First-principles data

PbSe2 (lead diselenide) [No. 136] | r²SCAN+SOC | V/N: 31.0 Å3/atom
Al2PAs [P3m1], +2.4% biaxial strain in the (0001) plane | GFN1-xTB (tight binding) | V/N: 22.2 Å3/atom
HfLiNO [No. 59] | PBEsol | minimum optical phonon frequency ω_min at the Γ point (imaginary modes negative): 97.90 1/cm | mean electronic dielectric constant ε∞: 6.216 | long-wavelength refractive index n∞ averaged over polarisation directions: 2.493
AuPt5 [No. 123], (001)-plane biaxial strain: +2.4% | LDA (remark: doubtful) | strain energy Es: 7.820 meV/atom